DFT (PBEsol) predicts that monoclinic (P21/c) Hf0.5Zr0.5O2 with Gd on 12.5% of the cation sites and compensating vacancies on 3.12% of the O sites (clamped to the polar phase's (001) plane at 0% biaxial strain, in its own lowest orientation, one quasi-random Hf14Zr14Gd4O62 cell) (remark: not checked against measurements) has an energy relative to the polar Pca21 film of -19.6 meV per formula unit.
r²SCAN+rVV10 predicts that polar orthorhombic (Pca21) HfO2 with Ca on 6.25% of the cation sites and compensating vacancies on 3.12% of the O sites (clamped to the polar phase's (001) plane at 0% biaxial strain, in its own lowest orientation, one quasi-random Hf30Ca2O62 cell) (remark: not checked against measurements) has an energy relative to the polar Pca21 film of 0.0 meV per formula unit.
DFT (PBEsol) predicts that charge-compensated Gd-doped tetragonal HfO₂ (P42/nmc) with Gd on 6.25% of cation sites and vacancies on 1.56% of O sites (ε_xx = ε_yy = 0% referred to the polar phase's (001) plane, this phase's own lowest-energy orientation, one SQS realization, Hf₃₀Gd₂O₆₃) (remark: the same calculation in r2SCAN+rVV10 missed its lab check; the tetragonal cell is distorted, and is tetragonal only on average) has an energy relative to the polar Pca21 film of 36.1 meV per formula unit.
r²SCAN+rVV10 predicts that polar orthorhombic (Pca21) ZrO2 with Ba on 6.25% of the cation sites and compensating vacancies on 3.12% of the O sites (clamped to the polar phase's (111) plane at -2% biaxial strain, in its own lowest orientation, one quasi-random Zr30Ba2O62 cell) (remark: not checked against measurements) has an energy relative to the polar Pca21 film of 0.0 meV per formula unit.
HSE06 on r²SCAN+rVV10 geometries gives the tetragonal polymorph of Hf₀.₅Zr₀.₅O₂ (P42/nmc) with 6.25% of its cation sites taken by Al and 6.25% by Ta (ε_xx = ε_yy = -2% referred to the polar phase's (001) plane, this phase's own lowest-energy orientation, one SQS realization, Hf₁₄Zr₁₄Al₂Ta₂O₆₄) (remark: the same calculation in r2SCAN+rVV10 missed its lab check; the tetragonal cell is distorted, and is tetragonal only on average) an energy relative to the polar Pca21 film of 1.7 meV per formula unit.
DFT-LDA predicts that antipolar orthorhombic (Pbca) HfO2 with uncompensated vacancies on 3.12% of the O sites (clamped to the polar phase's (001) plane at -2% biaxial strain, in its own lowest orientation, Hf32O62 cell) (remark: not checked against measurements) has an energy relative to the polar Pca21 film of -46.1 meV per formula unit.
HSE06 on r²SCAN+rVV10 geometries gives tetragonal (P42/nmc) Hf0.5Zr0.5O2 with Sr on 3.12% of the cation sites and compensating vacancies on 1.56% of the O sites (clamped to the polar phase's (111) plane at -1% biaxial strain, in its own lowest orientation, one quasi-random Zr16Hf15SrO63 cell) (remark: the same calculation in r2SCAN+rVV10 missed its lab check; the tetragonal cell is distorted, and is tetragonal only on average) an energy relative to the polar Pca21 film of 27.1 meV per formula unit.
HSE06 on r²SCAN+rVV10 geometries gives antipolar Pbca-HfO₂ with 6.25% of the host cations replaced by erbium and 1.56% of the oxygen sites left vacant to compensate (ε_xx = ε_yy = -2% referred to the polar phase's (001) plane, this phase's own lowest-energy orientation, one SQS realization, Hf₃₀Er₂O₆₃) (remark: not checked against measurements) an energy relative to the polar Pca21 film of -48.1 meV per formula unit.
r2SCAN meta-GGA gives antipolar orthorhombic (Pbca) HfO₂ doped with 12.5 cat.% Ti (ε_xx = ε_yy = 0% referred to the polar phase's (111) plane, this phase's own lowest-energy orientation, one SQS realization, Hf₂₈Ti₄O₆₄) (remark: not checked against measurements) an energy relative to the polar Pca21 film of -7.7 meV per formula unit.
r2SCAN meta-GGA predicts that Ce-doped orthorhombic Pbcn HfO₂ with 6.25% of cation sites doped (ε_xx = ε_yy = +1% referred to the polar phase's (001) plane, this phase's own lowest-energy orientation, one SQS realization, Hf₃₀Ce₂O₆₄) (remark: not checked against measurements) has an energy relative to the polar Pca21 film of 60.7 meV per formula unit.
HSE06 on r²SCAN+rVV10 geometries predicts that antipolar Pbca-ZrO₂ with 6.25% of the host cations replaced by gallium and 1.56% of the oxygen sites left vacant to compensate (ε_xx = ε_yy = -2% referred to the polar phase's (001) plane, this phase's own lowest-energy orientation, one SQS realization, Zr₃₀Ga₂O₆₃) (remark: not checked against measurements) has an energy relative to the polar Pca21 film of -13.8 meV per formula unit.
r²SCAN+rVV10 predicts that tetragonal (P42/nmc) ZrO2 with Ce on 12.5% of the cation sites (clamped to the polar phase's (001) plane at 0% biaxial strain, in its own lowest orientation, one quasi-random Zr28Ce4O64 cell) (remark: this method missed its lab check) has an energy relative to the polar Pca21 film of 13.4 meV per formula unit.